Na2NpGeO6 in P4_2/m / r²SCAN / net moment: 0.10 μB/atom
NASICON-type calcium zirconium phosphate / r²SCAN / distance to the next valence band: 0.00 eV
LiSb3O4Br2 in Amm2 / r²SCAN / nearest neighbours (Li–O): 2.10 Å / nearest neighbours (Sb–O): 2.15 Å / nearest neighbours (Sb–Br): 3.29 Å
CaCu3O(PO4)3 in P2_1/m / HSE06 / calculated least direct gap: 1.03 eV
YMgRh4Sb2 in R-3m / r²SCAN / states at Fermi level with spin-orbit coupling: 0.52 per eV per atom
CaYAuSi3 in Fmmm / r²SCAN / electrons per atom (filled shells, Y 4d): 2.2 / band centre from the Fermi level (filled shells, Y 4d): -2.60 eV / electrons per atom (filled shells, Au 5d): 9.5 / band centre from the Fermi level (filled shells, Au 5d): -6.07 eV / electrons per atom (filled shells, Si 3p): 3.3 / band centre from the Fermi level (filled shells, Si 3p): -3.71 eV
Zr3Mn8Al in P3m1 / r²SCAN / electrons per atom (filled shells, Zr 4d): 3.3 / band centre from the Fermi level (filled shells, Zr 4d): -1.81 eV / electrons per atom (filled shells, Mn 3d): 5.7 / band centre from the Fermi level (filled shells, Mn 3d): -2.79 eV / electrons per atom (filled shells, Al 3p): 2.7 / band centre from the Fermi level (filled shells, Al 3p): -2.91 eV
MgNi2Zn in P4/mmm / r²SCAN / volume: 12.4 Å³/atom